Calculated properties

PBEsol run on wurtzite GaN doped with 33.3% Lu on the cation sites, (0001) epitaxial film, -1% biaxial strain, alloy modeled by one Ga32Lu16N48 SQS (remark: the same calculation in r2SCAN+rVV10 missed its lab check) finished: in-plane optical dielectric constant (perpendicular to c) = 6.30, ion-clamped dielectric constant parallel to c = 6.48
PBEsol run on Li/Ti co-substituted wurtzite GaN with cation-site fractions of 2.08% Li and 4.17% Ti, no applied stress, one SQS realization with cell contents Ga45Ti2LiN48 (remark: the same calculation in r2SCAN+rVV10 missed its lab check) finished: in-plane optical dielectric constant (perpendicular to c) = 6.01, ion-clamped dielectric constant parallel to c = 6.23
r2SCAN run on wurtzite ZnO doped with 16.7% Mg on the cation sites, (0001) epitaxial film, +3% biaxial strain, alloy modeled by one Zn40Mg8O48 SQS (remark: the same calculation in r2SCAN+rVV10 missed its lab check) finished: in-plane optical dielectric constant (perpendicular to c) = 4.00, ion-clamped dielectric constant parallel to c = 4.00
r2SCAN run on wurtzite AlN doped with 16.7% B on the cation sites, (0001) epitaxial film, +2% biaxial strain, alloy modeled by one Al40B8N48 SQS (remark: the same calculation in r2SCAN+rVV10 missed its lab check) finished: in-plane optical dielectric constant (perpendicular to c) = 4.39, ion-clamped dielectric constant parallel to c = 4.49